DFT results

We ran DFT-PBE on the (0001) surface of β-Si3N4 (P63/m) (5.9 Å film) and found that its mean nearest-neighbour distance is 1.669 Å, its distance between the top and bottom atomic planes of the slab is 4.854 Å and its minimum atomic pair distance r_min is 1.616 Å.